Simulation summary

Sc3CoAl3Sn2 [P31m], Cd_Al defect, 1 out of 9 by rev-vdW-DF2 -> electronic DOS in a window of about ±0.4 eV centered on the Fermi energy 0.413 states/eV per atom
Ba3Au4Al4 [I-42m] by r2SCAN meta-GGA -> electronic DOS in a window of about ±0.4 eV centered on the Fermi energy 0.629 states/eV per atom
Pd3Au3Ag [P63/m], neutral Au_Pd defect, 28 atoms/cell by TASK (remark: doubtful: the average over energy may be far from the value at the Fermi level itself, and can even change the other way) -> electronic DOS in a window of about ±0.4 eV centered on the Fermi energy 0.463 states/eV per atom
ordered CaAuP0.5Sb0.5 [P3m1] by SOGGA11 (remark: doubtful) -> electronic DOS in a window of about ±0.4 eV centered on the Fermi energy 0.263 states/eV per atom
Mg2Ti3AlS8 [R-3m] by HSE06 hybrid DFT -> electronic DOS in a window of about ±0.4 eV centered on the Fermi energy 0.004 states/eV per atom, largest local spin magnetic moment μ_spin 0.862 Bohr magnetons
Ru2CoAl3 [P4/mmm], neutral V_Ru defect, 24 atoms/cell by DFT (PBEsol) -> electronic DOS in a window of about ±0.4 eV centered on the Fermi energy 0.642 states/eV per atom
Ir3S8 [R-3], Cl_S defect (4-fold site), 1 out of 24 by optB88-vdW -> electronic DOS in a window of about ±0.4 eV centered on the Fermi energy 0.229 states/eV per atom
Ta2Pd3 [I4/mmm], Nb_Ta defect, 1 out of 10 by HSE06 hybrid DFT -> electronic DOS in a window of about ±0.4 eV centered on the Fermi energy 0.525 states/eV per atom
NbMo4 [I4/m], Zr_Nb defect, 1 out of 5 by r2SCAN meta-GGA -> electronic DOS in a window of about ±0.4 eV centered on the Fermi energy 0.520 states/eV per atom
ordered Sr0.5Ca1.5RuGa [Cm] by r2SCAN meta-GGA -> electronic DOS in a window of about ±0.4 eV centered on the Fermi energy 0.636 states/eV per atom, ΔH_mix relative to Sr2RuGa (R3m) and Ca2RuGa (R3m) 2.015 meV atom⁻¹
Rh3In [I4/mmm] by r2SCAN meta-GGA -> electronic DOS in a window of about ±0.4 eV centered on the Fermi energy 0.975 states/eV per atom
MAX-phase V2GaC, Hf_Ga defect, 1 out of 8 by r2SCAN+SOC -> electronic DOS in a window of about ±0.4 eV centered on the Fermi energy 0.571 states/eV per atom
Ta3Ru2Al [P4/mmm], neutral Ru vacancy, 24-atom cell by SOGGA -> electronic DOS in a window of about ±0.4 eV centered on the Fermi energy 0.733 states/eV per atom
Mo3ReS4Se4 [Imm2] by HSE06 hybrid DFT -> electronic DOS in a window of about ±0.4 eV centered on the Fermi energy 0.181 states/eV per atom
Hf2Zr4AgAu [P4/mmm] by DFT-LDA -> electronic DOS in a window of about ±0.4 eV centered on the Fermi energy 0.869 states/eV per atom
Ta4WTiC6 [P3m1], Nb_Ta defect (site 2 of 4), 1 out of 16 by DFT (PBEsol) -> electronic DOS in a window of about ±0.4 eV centered on the Fermi energy 0.313 states/eV per atom